Calculated properties

PdAu2Ag2Sb (P-4m2), +4.5% shear strain between [110] and [001] | SCAN | density of electronic states g(E) within roughly 0.2 eV on either side of the Fermi level: 0.398 states/eV per atom
L12 PtAu3 (Pm-3m) | rev-vdW-DF2 (remark: doubtful) | density of electronic states g(E) within roughly 0.2 eV on either side of the Fermi level: 0.427 states/eV per atom
hafnium monosilicide (Cmmm) | DFT (PBEsol) | density of electronic states g(E) within roughly 0.2 eV on either side of the Fermi level: 0.439 states/eV per atom
ordered Ge0.125Si0.875 (R3), (0001) in-plane biaxial strain of +1.6% | DFT (PBEsol) (remark: doubtful) | density of electronic states g(E) within roughly 0.2 eV on either side of the Fermi level: 0.120 states/eV per atom
Hf2V (P-3m1) | PW91 | density of electronic states g(E) within roughly 0.2 eV on either side of the Fermi level: 1.022 states/eV per atom
ordered Zr0.5Ti0.5Ge (P-6m2), relaxed from P-6m2 | DFT-LDA | density of electronic states g(E) within roughly 0.2 eV on either side of the Fermi level: 0.205 states/eV per atom | average electron speed at the Fermi level: 3.925 10⁵ m/s
ScTiAl2O6 (P-3m1) | DFT (PBE) | density of electronic states g(E) within roughly 0.2 eV on either side of the Fermi level: 0.189 states/eV per atom | electron spin polarization in an energy window around E_F: 99.99 % | largest local magnetic moment (spin contribution): 0.696 μB
TaNb2N3 (P-6m2) | AM05 | density of electronic states g(E) within roughly 0.2 eV on either side of the Fermi level: 0.094 states/eV per atom
CoZn (P-6m2) | SCAN | density of electronic states g(E) within roughly 0.2 eV on either side of the Fermi level: 0.626 states/eV per atom | average electron speed at the Fermi level: 4.330 10⁵ m/s | electron spin polarization in an energy window around E_F: -61.30 % | largest local magnetic moment (spin contribution): 1.825 μB
TiCoSi (P-62m), (0001) in-plane biaxial strain of -3% | DFT (PBEsol) | density of electronic states g(E) within roughly 0.2 eV on either side of the Fermi level: 0.583 states/eV per atom | energy relative to the unstrained structure: 25.73 meV/atom | mean in-plane stress (negative in compression): -11.12 GPa
Ta2NbSi6 (C222), (001) in-plane biaxial strain of +2.4% | DFT (PBEsol) | density of electronic states g(E) within roughly 0.2 eV on either side of the Fermi level: 0.357 states/eV per atom
Li2CuN (P3m1), [11-20] axis strained uniaxially by +3% | DFT (PBEsol) | density of electronic states g(E) within roughly 0.2 eV on either side of the Fermi level: 0.098 states/eV per atom | energy relative to the unstrained structure: 2.389 meV/atom | σ (uniaxial, tension positive): 2.703 GPa
BaSrRu2O6 (Imm2), (001) in-plane biaxial strain of -1% | WC | density of electronic states g(E) within roughly 0.2 eV on either side of the Fermi level: 0.533 states/eV per atom | electron spin polarization in an energy window around E_F: -3.65 % | largest local magnetic moment (spin contribution): 1.035 μB
ZrTa2NbN4 (Cmmm), under 1.5 GPa | DFT (PBEsol) | density of electronic states g(E) within roughly 0.2 eV on either side of the Fermi level: 0.383 states/eV per atom
InBaH3 (Pm-3m) | DFT (PBE) | density of electronic states g(E) within roughly 0.2 eV on either side of the Fermi level: 0.391 states/eV per atom
alpha-tin (Fd-3m) | RPBE | density of electronic states g(E) within roughly 0.2 eV on either side of the Fermi level: 0.089 states/eV per atom